Computed values

## LiMg3Ag4 (Im-3m)
PBE results
density: 5.890 g cm⁻³
average distance from each atom to its closest neighbor: 2.861 angstrom
unit-cell edge length a: 6.606 angstrom
average distance between Mg and its 8 nearest neighbours: 2.861 angstrom
average distance between Li and its 8 nearest neighbours: 2.861 angstrom